Computed values

C$_3$F$_6$ (P-1), under 2 GPa by HSE06+D3(BJ) (remark: without LO-TO splitting) => highest zone-center phonon 1867 cm⁻¹
FeMn$_2$Ni$_9$ (P-3m1) by PBEsol+SOC => density of states within about 0.4 eV of the Fermi level 0.968 states/eV per atom, largest spin moment on one atom 3.246 μB, largest orbital moment on one atom, in size 0.051 μB
C10H10Br6IN2P (C2/m) by HSE06+D3(BJ) => formation energy -0.15 eV per atom
CoH$_4$K$_2$O$_{10}$Te$_2$ (P-1) by hybrid DFT (HSE06) => magnetic moment 0.05 μB per atom
Al$_5$CuRh$_4$ (P4/mmm) by HSEsol => density of states within about 0.2 eV of the Fermi level 0.157 states/eV per atom
IrMgRuSn (F-43m) by DFT (r2SCAN) => lattice constant a 6.292 Å, density 11.64 g/cm³, mean distance to the nearest neighbour 2.724 Å
Ag$_3$BrSe$_3$Te (R3m) by PET-OMat-S (machine-learned potential) => formation energy -0.18 eV per atom
SrMg2Ir4Si4 (I-42m), at 7.5 GPa by MS0 => volume 17.0 Å³ per atom